Zr<sub>2</sub>ReTc(311) slab (space group Fm-3m), a different cut | r²SCAN+rVV10 | E<sub>surf</sub> 2.68 J/m^2
CuZnS2 (space group R3m) | DFT (r2SCAN) | calculated density 4.37 g/cm³ | energy above the convex hull of competing phases 35 meV/atom | E<sub>coh</sub> 3.42 eV per atom | total density of states (TDOS) at E<sub>F</sub> 0.46 per eV per atom